First-principles data

Compound	Symmetry	System	Method	Remark	Result
Cs$_{2}$CaI$_{4}$	I4/mmm	-	SevenNet-0 (machine-learned potential)	-	C$_{11}$ 21.19 GPa; C$_{12}$ 3.26 GPa; C$_{13}$ 4.55 GPa; C$_{33}$ 15.63 GPa; C$_{44}$ 0.15 GPa
AuSnAs (11$\bar{2}$0)	P3m1	9.8 Å film	HSE06 hybrid DFT	doubtful: it includes the strain energy of another functional's geometry	surface energy γ 0.58 J m⁻²
Tl$_{2}$ZnF$_{4}$ (100)	I4/mmm	8.2 Å film	r2SCAN+SOC	-	ionization energy 6.61 eV
HfPd5Cu2	I4/mmm	-	PET-OMat-S (machine-learned potential)	-	incompressibility 162 GPa
TaNb$_{2}$ (001)	I4/mmm	9.8 Å film	r2SCAN+SOC	-	surface energy γ 2.42 J m⁻²
ZrGa$_{2}$Al (100)	I$\bar{4}$m2	5.8 Å film	HSE06 hybrid DFT	doubtful: it includes the strain energy of another functional's geometry	surface energy γ 1.75 J m⁻²
BeP2	C2/c	Te substituting for P (site 1 of 5), 1 in 16	MACE-MPA-0 (machine-learned potential)	-	substitution energy 1.34 eV
Rb$_{2}$OsO$_{4}$	I$\bar{4}$2m	-	MS1	doubtful: it includes the strain energy of another functional's geometry	formation energy from the elements -1.34 eV/atom
Ta$_{4}$NbW	P4/mmm	-	PBEsol+DMFT	-	largest screened d-shell local moment in the paramagnetic phase 0.145 μ_B; max. d-shell μ$_{inst}$ 1.728 μ_B; quasiparticle mass renormalisation 1.021
Ta$_{4}$W$_{3}$Mo$_{4}$	C2/m	-	EAM (force field)	-	V/N 16.5 Å^3/atom
LaNiCuGa (11$\bar{2}$0)	R3m	6.3 Å film	r2SCAN+rVV10	-	calculated energy gap 0.00 eV
Ta5WMo4	P4/mmm	(110) surface, 4.5 Å film	HSE06 hybrid DFT	-	D(E) averaged from about 0.2 eV below to about 0.2 eV above E$_{F}$ 0.911 states/eV per atom
TaGa$_{2}$Al (100)	I4/mmm	3.8 Å film	r2SCAN meta-GGA	-	surface energy γ 1.83 J m⁻²
CsAuH$_{3}$ (100)	I4/mmm	12.5 Å film	BEEF-vdW	-	ionization energy 5.54 eV
Sr$_{2}$Zn$_{3}$ (110)	Cmce	5.0 Å film	HSE06 hybrid DFT	-	WF 2.39 eV
NbFeIrAl (110)	F$\bar{4}$3m	8.6 Å film	HISS	doubtful	WF 4.81 eV
CsCu$_{3}$O$_{2}$	P$\bar{3}$m1	Pt-for-Cu substitution, 5.56% Pt	r2SCAN+rVV10	doubtful: the moment doesn't fit the electron count, so bands are partly filled on this k-mesh	net μ$_{spin}$ per cell 0.838 μ_B; largest atomic spin magnetic moment 0.219 μ_B
B2 RuAl	-	vanadium-for-Ru substitution, 1 in 16	BEEF-vdW	-	D(E) averaged from about 0.4 eV below to about 0.4 eV above E$_{F}$ 0.664 states/eV per atom
LaTiO$_{3}$	R$\bar{3}$c	N-for-O substitution, 1 in 18	r2SCAN+D3(BJ)	-	substitution energy 2.11 eV
Sr$_{3}$Ta$_{2}$O$_{8}$	R$\bar{3}$m	-	DFT-LDA	-	V/N 14.9 Å^3/atom
ordered Ba$_{0.5}$Sr$_{0.5}$MgSi	P4mm	neutral vacancy on the Ba sublattice, 24-atom cell, from the pure elements	optPBE-vdW	doubtful: it includes the strain energy of another functional's geometry	E$_{form}$ 2.54 eV
In$_{2}$SbBi	P$\bar{4}$m2	Tl-for-In substitution, 1 in 16	r2SCAN meta-GGA	-	a-axis lattice constant 4.708 Å; cell length c 6.680 Å; average of the 4 shortest interatomic distances from the doping site 2.931 Å; ΔV/V (per-atom volumes) 0.414 %
Ti$_{4}$MnSe$_{8}$ (001)	F$\bar{4}$3m	5.2 Å film	DFT (PBEsol)	-	surface energy γ 0.36 J m⁻²
Nb4AlC2As	P-6m2	(11-20) surface, 6.4 Å film	AM05	doubtful: it includes the strain energy of another functional's geometry	surface energy γ 2.65 J m⁻²